Simulation summary

compound	symmetry	system	functional	result
BaHgAsH	#129	-0.5% biaxial strain in the (001) plane	PBEsol	volume 21.6 Å³/atom
LiLuRuH6	#216	-	r2SCAN+D3(BJ)-ATM	calculated smallest direct gap 3.163 eV
Sc3Ni2Ga	#123	-	HSE06	formation energy -0.57 eV/atom
Nb4VZn	#38	-	PET-OMAD-S (machine-learned potential)	shear modulus (Hill average) 35.91 GPa; Young's modulus (Hill average) 99.83 GPa; highest zone-centre vibration of the computed cell 233.0 cm⁻¹; energy of mixing from V5Zn and Nb5Zn in the Cmmm structure 17.93 meV/atom; Poisson's ratio (Hill average) 0.390; longitudinal speed of sound in a polycrystal 4.881 km/s